LiHS (space group Ama2), neutral Li interstitial, 48-atom cell, from the pure elements by r²SCAN (remark: doubtful: it includes the strain energy of another functional's geometry) -> defect formation energy 1.15 eV
GaAl2N3 (space group P3m1), neutral Ga on the Al site (Ga_Al) (site 3 of 4), 48-atom simulation cell, with respect to the elemental phases by GGA-PBE -> defect formation energy 1.91 eV
Sn3GeO8 (space group Immm), neutral O vacancy defect (Vac_O) (site 2 of 3), 24-atom simulation cell, with respect to the elemental phases by PBE+D3 (remark: doubtful: it includes the strain energy of another functional's geometry) -> defect formation energy 3.42 eV
tetragonal BiOBr, neutral interstitial H (H_i), 24-atom simulation cell, with respect to the elemental phases by LDA (remark: doubtful: it includes the strain energy of another functional's geometry) -> defect formation energy 1.27 eV
NaSb2 (space group Fd-3m), neutral Na on the Sb site (Na_Sb), 48-atom supercell, Sb-rich conditions by GGA-PBEsol (remark: doubtful: the cell's symmetry or starting geometry may have kept it from a lower structure) -> defect formation energy 0.22 eV
cubic NbC, neutral Nb vacancy defect (Vac_Nb), 54-atom supercell, Nb-rich conditions by LDA (remark: doubtful: it includes the strain energy of another functional's geometry) -> defect formation energy 4.75 eV
CaPbMo2O8 (space group I-4), neutral O vacancy defect (Vac_O) (site 2 of 2), 24-atom simulation cell, with respect to the elemental phases by GGA-PBEsol -> defect formation energy 4.94 eV
InScO3 (space group P63/mmc), neutral Sc interstitial, 30-atom cell, from the pure elements by MACE-MPA-0 (machine-learned potential) -> defect formation energy 0.33 eV